Calculated properties

Within r²SCAN, Y3SbO7 [#63] is found to have a volume per atom of 13.2 Å3/atom.
Within r²SCAN, YMnC2 [#63] is found to have a volume per atom of 12.1 Å3/atom.
Within r²SCAN, Mg5Ni9P7 [#174] is found to have a volume per atom of 12.8 Å3/atom.
Within r²SCAN, Ni2Rh [#63] is found to have a volume per atom of 11.9 Å3/atom.